We ran LDA on rock-salt MgO with 5 Be for Mg in 16 formula units (lowest arrangement found, stress-free, space group P1, pseudocubic axes a ≤ b ≤ c, single domain at 0 K and fixed strain) (remark: the same calculation in r2SCAN+rVV10 missed its lab check; the rock-salt cell is probably only metastable; r2SCAN+rVV10 misses the rise in permittivity seen in real (Be,Mg)O films) and found that its average static dielectric constant is 9.75, its total (electronic + ionic) dielectric constant along a is 9.53, its total (electronic + ionic) dielectric constant along b is 9.70 and its static dielectric constant along c is 10.0. When protonation of adsorbed acac by CH₃OH* to form Hacac* and CH₃O* on Ir(211) (Hacac: acetylacetone (enol), acac: acetylacetonate) is calculated with RPBE//rev-vdW-DF2 (remark: not checked against measurements), the reaction energy at infinite separation of the adsorbed species is -0.01 eV. We ran HSE06 on r2SCAN geometries on an O atom (bonded to 2 Ga and 1 Zn; 2.94 Å from the defect) at an O vacancy (charge 0; the missing O was bonded to 2 Ga and 1 Zn; nearest metals Ga at 1.6 Å, Zn at 1.6 Å, Ga at 1.7 Å, Zn at 3.1 Å and In at 3.3 Å) in amorphous InGaZnO₄ (remark: such values missed their lab check; a learned potential made the glass) and found that its C_Q(¹⁷O) is 5.47 MHz. We ran rev-vdW-DF2 on a single manganese atom substituted into the molybdenum lattice 2.1 Å beneath the (110) face and found that its height of Mn relative to the top atomic plane of the clean surface is -2.17 Å, its Mn off-centering distance is 0.04 Å, its Mn–Mo NN distance is 2.66 Å, its net Bader charge of Mn is 0.07 e, its change in the slab's magnetic moment is 2.1 μB and its max. host atom displacement is 0.08 Å. We ran r2SCAN on substitutional S on the Al site at the Al₃Sc(111)/Ru(0001) coincidence interface (areal solute density 1/0.87 nm⁻², commensurate 3:13 surface cells, θ = 16.1°, ε(Ru) = 2.7%, 2.7%) (remark: not checked against measurements; an idealized interface, with no sites tried inside the Ru; the two sides sheared, so it depends on the coverage; the conductor would break within itself first) and found that its free-surface segregation energy from a substitutional site in bulk Al3Sc (negative if bound) (solute on the Ru fracture surface) is -2.44 eV. When interstitial H near the interfaces of the Hf₀.₅Zr₀.₅O₂/SiO₂ stack on Si(001) (0.3 Å into the amorphous SiO2 from interface 4, the lower (001) face of Si against SiO2, bonded to 1 O at charge +1, bonded to 1 Si at charge -1) is calculated with HSE06 (remark: one site in one model; one charge is only metastable; its depth differs with its charge; this method missed its lab check), the (0/-1) charge transition level above the Si VBM is -0.27 eV, the CTL (0/-1) depth below the Si CBM is 1.40 eV, the (0/-1) charge transition level above the a-Hf₀.₅Zr₀.₅O₂ VBM is 3.02 eV, the E_c − E(0/-1), amorphous Hf₀.₅Zr₀.₅O₂ is 2.29 eV, the (0/-1) charge transition level above the a-SiO₂ VBM is 3.51 eV and the E_c − E(0/-1), amorphous SiO₂ is 3.96 eV. When SrHfO₃ perovskite (film orientation (111), biaxial strain 0%, space group Pnma (No. 62)) is calculated with PBEsol (remark: not checked against measurements), the calculated bandgap energy is 4.17 eV. When wurtzite ZnO doped with 16.7% Ca on the cation sites (zero stress, single Zn₄₀Ca₈O₄₈ SQS, monodomain state) is calculated with HSE06 (remark: not checked against measurements), the C11 is 187 GPa, the C12 is 111 GPa, the C13 is 100 GPa, the C33 is 162 GPa and the C44 is 40 GPa. We ran r2SCAN+rVV10 on rescaled r2SCAN geometries on hydrogen trapped by the aluminum vacancy in TiAl in P4/mmm (H coordinated by 4 Ti) (remark: not checked against measurements; run without spin, though r2SCAN would give the crystal moments) and found that its binding energy E_b between the vacancy and the H interstitial (zero-point vibrations omitted, positive if binding is favourable) is 0.68 eV and its H–vacancy binding energy (relative to interstitial H, positive for attraction, with r2SCAN ZPE correction) is 0.68 eV. When Wᵢ in B-Ta₂O₅ is calculated with DD-RSH-CAM (remark: a lower state may be missing; an unsure finite-size correction; this method missed its lab check on levels), the 300 K emission peak width (FWHM) for capture of a VBM hole by the +5 charge state is 0.78 eV. We ran transition-state theory on CCSD(T)//PBE0-D3(BJ) on the gas-phase reaction Sn(NHMe)4 → SnH(NHMe)3 + HN=CH2 (remark: not checked against measurements) and found that its lg(k∞/s⁻¹) at T = 200 °C is -13.1, its lg(k∞/s⁻¹) at T = 300 °C is -8.5 and its lg(k∞/s⁻¹) at T = 400 °C is -5.2. When N on Si's site in zinc-blende SiGe in F-43m (an ordered alloy, in its lowest form at each charge) is calculated with DD-r2SCAN (remark: not checked against measurements), the (1+/0) level relative to the valence band maximum is 0.41 eV, the pressure derivative of the (+1/0) level position above the valence-band maximum is 3 meV/GPa and the pressure coefficient of the energy separation from the (+1/0) level up to the CBM is -19 meV/GPa. When the surface reaction CH₃CH(CH₃)NC(CH₃)NC(CH₂)CH₃_ads → CH₃CH(CH₃)NC(CH₃)N_ads + CH₃CCH₂_ads at the Al-terminated (001) surface of θ-CuAl₂ is calculated with RPBE//rev-vdW-DF2 (remark: not checked against measurements), the reaction energy at infinite separation of the adsorbed species is -1.46 eV. We ran HSE06-D3(BJ)//r2SCAN+rVV10 on the etch step (*Si)SiF3 + HCl(g) → *SiH + SiClF3(g) (HCl breaking the last Si-Si back bond; once the site has reacted with 2 F2) on (2×1)-reconstructed Si(100) surface with each dimer atom capped by a single F (lateral cell size: 1.18 nm²) (remark: not checked against measurements) and found that its reactant adsorption energy (negative if bound) is -0.15 eV. When vacancy-mediated Si diffusion on the Rh sublattice in Rh (path: the lowest for long-range travel) is calculated with PBEsol (remark: this method missed its lab check), the activation volume for migration (positive when the barrier increases with pressure) is 2.4 Å^3, the strain derivative of the migration barrier for biaxial strain in the (111) plane (tensile positive), minimum over orientations is -85 meV/%, the dE_m/dε for in-plane biaxial strain, (111) plane (ε > 0 in tension, max. over orientations) is -1 meV/%, the minimum strain derivative of the migration barrier over orientations, uniaxial stress along [100] (tensile strain positive) is -90 meV/% and the maximum strain derivative of the migration barrier over orientations, uniaxial stress along [100] (tensile strain positive) is 19 meV/%. When gaseous RhOF2⁻ (triplet, anion of: difluorooxorhodium) is calculated with ωB97X-D3(BJ), the charge on the Rh atom from Hirshfeld population analysis (HPA) is 0.36 e, the charge on the O atom from Hirshfeld population analysis (HPA) is -0.46 e, the least positive Hirshfeld partial charge among the fluorine atoms is -0.47 e, the highest Hirshfeld charge on any F atom is -0.42 e, the Hirshfeld N_α − N_β for the Rh atom is 1.25 and the Hirshfeld N_α − N_β for the O atom is 0.61. We ran optB88-vdW//rev-vdW-DF2 on copper (111) substrate carrying an adsorbed layer of atomic boron (periodic surface cell of 0.9 square nanometres) (remark: lies above a mixture of thinner and denser layers in rev-vdW-DF2) and found that its mean formation energy per adsorbate at 4.4 per nm², against BH₃(g) and H₂(g) is -0.10 eV, its mean formation energy per adsorbate at 6.7 per nm², against BH₃(g) and H₂(g) is -0.41 eV, its mean formation energy per adsorbate at 8.9 per nm², against BH₃(g) and H₂(g) is -0.46 eV, its mean formation energy per adsorbate at 11.1 per nm², against BH₃(g) and H₂(g) is -0.53 eV, its mean formation energy per adsorbate at 13.3 per nm², against BH₃(g) and H₂(g) is -0.62 eV and its mean formation energy per adsorbate at 15.5 per nm², against BH₃(g) and H₂(g) is -0.61 eV. We ran LDA on PBEsol geometries on randomly located aluminum vacancy defects (V_Al) in Al₃Sc in Pm3̄m (Al-site fraction 4%, overall site fraction 2.9/100) and found that its N(E_F) is 0.33 states/(eV atom). We ran transition-state theory on r2SCAN+rVV10 on tricarbonyl(2,3-dimethylbutadiene)ruthenium adsorbed on amorphous Al₂O₃ film surface with an areal OH density of 7.2/nm² (10 Pa gas pressure, 1.11 nm² cell) (remark: not checked against measurements; one patch of a glass that a learned potential made; the slab has a lower form) and found that its log10 of the fractional coverage of physisorbed or chemisorbed intact molecules in equilibrium with the gas at 250 °C, not counting reactions is -5.7. When the oxidative reaction between the HO₂⁻ ion and the Si–H bond of Si(SiH₃)₂F–H (a molecular model of silicon) in aqueous medium (3 additional explicit water molecules, 1 M etchant, stepwise oxidation) is calculated with PBE0-D3(BJ)/SMD//B3LYP-D4 (remark: this method missed its lab check), the effective activation Gibbs energy at 25 °C (maximum rise above the lowest preceding minimum, reactants included) is 43.4 kJ mol⁻¹ and the per-bond log10 TST rate (rate in s⁻¹) for 1 M etchant at T = 25 °C is 5.2. We ran r2SCAN on AlN in P6₃mc (wurtzite phase, under pure shear stress on the (112̄2) plane in the [112̄3̄] direction) and found that its E_strain at shear strain γ = 1.4% is 0.9 meV per atom, its E_strain at shear strain γ = 3.5% is 5.5 meV per atom, its E_strain at shear strain γ = 7% is 21.5 meV per atom, its E_strain at shear strain γ = 10.5% is 46.4 meV per atom, its E_strain at shear strain γ = 12.2% is 61.5 meV per atom and its E_strain at shear strain γ = 14% is 77.6 meV per atom. When the Mg_Si–B_Si pair in low quartz (SiO₂) (charge 0, spin 1/2, about C1 symmetry, nucleus: Si with 4 O at 1.57 to 1.66 Å, 4.27 Å from the atom with the most spin) is calculated with r2SCAN on HSE06 geometries (remark: the isotropic part lacks core polarization), the ²⁹Si Fermi contact term is -0.96 MHz and the anisotropic HF interaction constant b for ²⁹Si (defined by A∥ = a + 2b) is -0.28 MHz. We ran rev-vdW-DF2//r2SCAN+rVV10 on dichlorobis(cyclopentadienyl)hafnium adsorbed on a full inhibitor layer of bis(dimethylamino)dimethylsilane (bound by SiMe2(NMe2)2 + H* → SiC4H12N* + C2H7N; 1.7 per nm²) on amorphous HfO₂ film surface with an areal OH density of 6.7/nm² (1.19 nm² periodic slab model) (remark: not checked against measurements; one patch of a glass that a learned potential made) and found that its energy of molecular adsorption, with negative values meaning bound is -0.61 eV. When the reaction Al(N(CH3)2)(CH3O)* → Al(CH3O)* + N(CH3)2* on Al-terminated Al3Ta(110) is calculated with RPBE//rev-vdW-DF2, the activation energy from the adsorbed reactant is 1.10 eV.